DFT results

compound	symmetry	case	method	remark	result
In2Ga3AsSb4	Imm2	(010) surface, 8.8 Å film	HLE16	-	electron affinity 4.8 eV
CuCoAs	P4/nmm, #129	Sn_As center, 1 in every 8 substituted	PBEsol+DMFT	-	largest lasting moment of a d shell in the paramagnet 0.220 μB; largest instantaneous moment of a d shell 1.406 μB
BaCa2Sn(001) surface	Cmcm, #63	4.5 Å thick film	HSE03+SOC	-	density of states within about 0.2 eV of the Fermi level 0.885 states/eV per atom
silver aluminate(100) surface	Pna21, #33	13.4 Å thick film	r²SCAN	-	surface energy 1.3 J/m2
ordered Sc0.4Al0.6N	Imm2, #44	neutral V_Sc center, pure-element reservoirs, 50-atom supercell	GGA-PBEsol	doubtful	defect formation energy 9.4 eV
Zr5CuSb3	P63/mcm, #193	neutral Zr_Cu center, supercell of 36 atoms	GGA-PBEsol	-	density of states within about 0.4 eV of the Fermi level 0.663 states/eV per atom
Y3PtIn3Sn2	P-62m	(10-10) surface, 6.5 Å film	r²SCAN	-	density of states within about 0.2 eV of the Fermi level 0.426 states/eV per atom
ordered PbS0.25Se0.5Te0.25(110) surface	P4/mmm, #123	9.2 Å thick film	HSE06	-	mean distance to the nearest neighbour 2.983 Å; distance between the film's outermost nuclei 6.465 Å; shortest distance between two atoms 2.839 Å
MoPt3Cu2(101) surface	P4/mmm, #123	10.7 Å thick film	SevenNet-0 (machine-learned potential)	-	surface energy 1.8 J/m2
MgAg2Cu(110) surface	Fm-3m, #225	6.7 Å thick film	HSE06	doubtful: it includes the strain energy of another functional's geometry	surface energy 0.9 J/m2
UCuC2(100) surface	P4/nmm, #129	5.2 Å thick film	r²SCAN	doubtful	work function 3.1 eV
Ba2CaAu3Sn4	P-4m2	-	HSEsol	-	density of states within about 0.4 eV of the Fermi level 0.414 states/eV per atom
Ag4Cu(001) surface	P4/nmm, #129	19.1 Å thick film	r²SCAN	-	work function 4.2 eV
AgAuSn(110) surface	F-43m, #216	11.3 Å thick film	rVV10	doubtful	density of states within about 0.2 eV of the Fermi level 0.459 states/eV per atom
InAl4PAs4	Cm	-	LAK	-	computed smallest direct gap 2.224 eV
ordered Hf0.2Zr0.8Se1.4Te0.6	P3m1, #156	Bi_Zr center (site 1 of 4), 25% Bi-doped	SCAN+rVV10	-	density of states within about 0.4 eV of the Fermi level 0.252 states/eV per atom
Y2ZnSn(100) surface	P21/m, #11	11.2 Å thick film	r²SCAN	-	computed band gap 0.0 eV
VWO5	C2/c, #15	-	r²SCAN	-	volume 14 Å³/atom
MoCo2Al(110) surface	P4/mmm, #123	3.8 Å thick film	GGA-PBEsol	-	density of states within about 0.2 eV of the Fermi level 1.164 states/eV per atom
Ba4Ag8SnBiAs6	I-42m, #121	-	r²SCAN	-	density 7.416 g/cm³; mean distance to the nearest neighbour 2.851 Å; lattice constant a 6.538 Å; lattice constant c 22.94 Å; mean distance from Bi to its 4 nearest neighbours 2.889 Å; mean distance from Sn to its 4 nearest neighbours 2.778 Å
SrZn2AlGe	C2	-	r²SCAN	-	volume 20 Å³/atom
NbW3Mo(010) surface	Fmm2, #42	6.7 Å thick film	HSE06	-	computed band gap 0.0 eV
Mg4ZnSn3(110) surface	P4/mmm, #123	11.3 Å thick film	GGA-PBEsol	-	density of states within about 0.2 eV of the Fermi level 0.419 states/eV per atom
LaRh2ZnSi	P4/nmm, #129	neutral H_i center, supercell of 30 atoms	HSE06	-	density of states within about 0.4 eV of the Fermi level 0.324 states/eV per atom
CdAl2Te4	P-42m, #111	Mg_Al center, 1 in every 8 substituted	HSE06	-	substitution energy 0.4 eV
Nb2CoSi2(010) surface	C2/m, #12	5.5 Å thick film	PBEsol+DMFT	-	computed band gap 0.0 eV
ordered YCu2Ga0.5Al1.5	P-4m2, #115	Ge_Ga center, 1 in every 4 substituted	HSE06	-	density of states within about 0.4 eV of the Fermi level 0.387 states/eV per atom
WRh(100) surface	Pmma, #51	13.2 Å thick film	r2SCAN+rVV10	doubtful: it includes the strain energy of another functional's geometry	surface energy 2.9 J/m2
D022 VPd3	I4/mmm	(100) surface, 5.7 Å film	r²SCAN	not the ground state	density of states within about 0.2 eV of the Fermi level 0.844 states/eV per atom; spin polarisation near the Fermi level 49.40 %; largest spin moment on one atom 1.940 μB
Mg2Pt9Ag	P4/mmm	Au substituting for Mg, 1 in 8	r²SCAN	-	lattice constant a 3.943 Å; lattice constant c 11.87 Å; mean distance from the doped site to its 12 nearest neighbours 2.804 Å; change in volume per atom 0.368 %
Ni6MnFe5	Cm	-	SevenNet-0 (machine-learned potential)	-	energy of formation 0.0 eV/atom
nickel tungstate	P2/c, #13	Au_Ni center, 1 in every 4 substituted	r²SCAN	not the ground state	net spin moment of the cell 7 μB; largest spin moment on one atom 1.689 μB